compound & symmetry & system & method & remark & binding energy of interstitial B to the vacancy (positive if they attract, without zero-point energy) [eV] & binding energy of interstitial B to the vacancy (positive if they attract, with zero-point energy from r2SCAN) [eV] \\
\hline
TiAl3 intermetallic & I4/mmm, tetragonal & B trapped at a vacancy of Ti, B next to 5 Al and 3 Ti, host Al displaced off the lattice sites & RPBE on rescaled r2SCAN geometries & not checked against measurements; a site further from the vacancy may bind it more & 0.07 & 0.14 \\